Cs5KAsI3 (P4/nmm) was studied in r2SCAN+rVV10, where its formation energy equals -1.24 eV/atom. Within r2SCAN+rVV10, MgSc₂TaS₆ (C2/m) is found to have a formation energy of -1.78 eV/atom. Bi₂VTe₅ (P-3m1) was studied in r2SCAN+rVV10, where its formation energy equals -0.28 eV/atom. Zn₃Mo₂O₉ (P2₁/m) was studied in r2SCAN meta-GGA, where its formation energy equals -1.93 eV/atom. RhVO₄ (Cmmm) was studied in r2SCAN meta-GGA, where its formation energy equals -1.80 eV/atom. Within r2SCAN meta-GGA, W2Ga2Al2Si (C2/m) is found to have a formation energy of -0.06 eV/atom. Ca₄C₃ (P2/m) was studied in r2SCAN meta-GGA, where its formation energy equals -0.12 eV/atom. Within r2SCAN+rVV10, BaIn₂Sn₂As₂ (R-3m) is found to have a formation energy of -0.55 eV/atom. MgNb₂N₄ (P4₁22) was studied in r2SCAN meta-GGA, where its formation energy equals -1.01 eV/atom. Within r2SCAN+U, Mn₄SiO₁₀ (P-42₁m) is found to have a formation energy of -2.06 eV/atom. Within r2SCAN+rVV10, FePS3 (C2/m) is found to have a formation energy of -0.42 eV/atom. Within r2SCAN meta-GGA, CaAs2Se4 (P4/mmm) is found to have a formation energy of -0.61 eV/atom.